DFT results

Compound & System & Functional & Remark & Ti 2p3/2 core-level binding energy (CLBE, Fermi-level reference, aligned to one measured peak) [eV] \\
\hline
clean C54 TiSi$_{2}$(001) surface & surface Ti atom (bonded to 8 Si, and to Cl of the adsorbate; level with the adsorbate-free surface's top heavy atom) beside intact adsorbed HCl, coverage 0.64 per nm² & r2SCAN ΔSCF on r2SCAN+rVV10 geometries & its lab check passed, but had no case like this; the thin slab distorts; the surface is metastable, as it has a lower form; its calibration, in a metal, may not carry over; at best metastable, as a reacted form is lower & 453.88 \\
clean TiN(100) surface & surface Ti atom (bonded to 5 N, and to O of the adsorbate; level with the adsorbate-free surface's top heavy atom; one of 2 alike) beside intact adsorbed CO2, coverage 0.86 per nm² & r2SCAN ΔSCF on r2SCAN+rVV10 geometries & its lab check passed, but had no case like this; its calibration, in a metal, may not carry over & 455.04 \\